Computed values

tetradymite (Bi₂Te₂S) (space group R-3m), 2D sheet, 2 layers by PBE+D3(BJ) -> hole effective mass m_h* harmonically averaged over directions 0.315 mₑ
WSSe, sheet by GGA-PBEsol (remark: doubtful) -> ionisation energy 5.82 eV
Ge₃SiC (space group R3m) by GGA-PBEsol -> a-axis length 3.684 Å, c-axis lattice parameter 45.72 Å
yttrium hafnate (space group C2/m), (010) surface, 14.1 Å film by GGA-PBEsol -> calculated energy gap 3.59 eV
C15 ZrFe2 (space group Fd-3m), Ta substituting for Zr, 12.5% Ta by GGA-PBE -> electronic DOS in a window of about ±0.4 eV centered on the Fermi energy 0.867 states/eV per atom, spin polarization around the Fermi energy -13.74 %, total magnetization of the cell 24.52 Bohr magnetons, maximum atom-resolved spin moment 1.891 Bohr magnetons
germanium telluride (space group Pnma), (100) surface, 12.0 Å film by PBE+SOC (remark: doubtful) -> calculated lowest direct band-gap energy E_dir 0.797 eV
Na₃BN₂ (space group P2₁/c), neutral vacancy on the sodium sublattice (V_{Na}) (4-fold site), 24-atom cell, from the pure elements by MACE-MPA-0 (machine-learned potential) -> formation energy E_f 0.93 eV
α-quartz SiO2 (space group P3121), (0001) surface, 9.1 Å film by DFT-LDA -> electron affinity (EA) 4.59 eV [experiment: SiO2 (phase not stated): electron affinity 0.9 eV]
Cs₂TiBrICl₄ (space group I4mm), (100) surface, 14.8 Å film by PET-OMat-S (machine-learned potential) -> specific surface energy 0.06 J/m2
GeSi₂ (space group P-3m1), neutral vacancy on the germanium sublattice (V_{Ge}), under +1% of biaxial strain in the (0001) plane ({111} on the underlying cubic axes), 24-atom cell by DFT-LDA -> calculated HOMO-LUMO energy gap ΔE_HL 0.000 eV
In₄AlP₃As₂ (space group R3m) by GGA-PBE -> volume per atom 26.4 Å^3/atom
c-silicon, (001) surface, 12.2 Å film, hydrogen-capped by GGA-PBEsol -> electron affinity (EA) 3.97 eV